Simulation summary

Formula & Symmetry & Functional & Result \\
\hline
K2AgCeBr6 & P21/c & r2SCAN+U & average volume of potassium atoms by Bader partitioning 22.7 Å³; average volume of silver atoms by Bader partitioning 20.6 Å³; average volume of cerium atoms by Bader partitioning 21.0 Å³; average volume of bromine atoms by Bader partitioning 41.3 Å³ \\
orthorhombic Ca3Ir2In3 & Pnma, #62 & r2SCAN & average volume of calcium atoms by Bader partitioning 15.2 Å³; average volume of iridium atoms by Bader partitioning 32.9 Å³; average volume of indium atoms by Bader partitioning 28.5 Å³ \\
Cs2Sr2BiSb & P4mm & r2SCAN+rVV10 & average volume of cesium atoms by Bader partitioning 46.8 Å³; average volume of strontium atoms by Bader partitioning 23.8 Å³; average volume of bismuth atoms by Bader partitioning 72.7 Å³; average volume of antimony atoms by Bader partitioning 70.7 Å³ \\
orthorhombic CsPd2Cl5 & Pnma, #62 & r2SCAN+rVV10 & average volume of cesium atoms by Bader partitioning 36.8 Å³; average volume of palladium atoms by Bader partitioning 19.9 Å³; average volume of chlorine atoms by Bader partitioning 27.3 Å³ \\
monoclinic K2Cd3Cl8 & C2/m, #12 & r2SCAN+rVV10 & average volume of potassium atoms by Bader partitioning 21.1 Å³; average volume of cadmium atoms by Bader partitioning 15.9 Å³; average volume of chlorine atoms by Bader partitioning 32.2 Å³ \\
KDP-type NH6AsO4 & - & r2SCAN & average volume of nitrogen atoms by Bader partitioning 14.5 Å³; average volume of hydrogen atoms by Bader partitioning 2.3 Å³; average volume of arsenic atoms by Bader partitioning 8.2 Å³; average volume of oxygen atoms by Bader partitioning 17.8 Å³ \\
orthorhombic ScTiAu6 & Pmm2, #25 & r2SCAN & average volume of scandium atoms by Bader partitioning 10.1 Å³; average volume of titanium atoms by Bader partitioning 10.2 Å³; average volume of gold atoms by Bader partitioning 19.8 Å³ \\
tetragonal AcC2 & I4/mmm, #139 & r2SCAN & average volume of actinium atoms by Bader partitioning 24.3 Å³; average volume of carbon atoms by Bader partitioning 16.4 Å³ \\
rhombohedral Rb2MgCdCl6 & R-3m, #166 & r2SCAN+rVV10 & average volume of rubidium atoms by Bader partitioning 28.9 Å³; average volume of magnesium atoms by Bader partitioning 5.4 Å³; average volume of cadmium atoms by Bader partitioning 15.1 Å³; average volume of chlorine atoms by Bader partitioning 31.4 Å³ \\
monoclinic Rb2PbS2 & P21/c, #14 & r2SCAN+rVV10 & average volume of rubidium atoms by Bader partitioning 29.6 Å³; average volume of lead atoms by Bader partitioning 33.6 Å³; average volume of sulfur atoms by Bader partitioning 37.7 Å³ \\
tetragonal Ag2ICl & I-42d, #122 & r2SCAN+rVV10 & average volume of silver atoms by Bader partitioning 24.5 Å³; average volume of iodine atoms by Bader partitioning 42.6 Å³; average volume of chlorine atoms by Bader partitioning 28.2 Å³ \\
rhombohedral Sr7ZrSi6O21 & R-3, #148 & r2SCAN & average volume of strontium atoms by Bader partitioning 17.7 Å³; average volume of zirconium atoms by Bader partitioning 9.9 Å³; average volume of silicon atoms by Bader partitioning 2.8 Å³; average volume of oxygen atoms by Bader partitioning 17.0 Å³ \\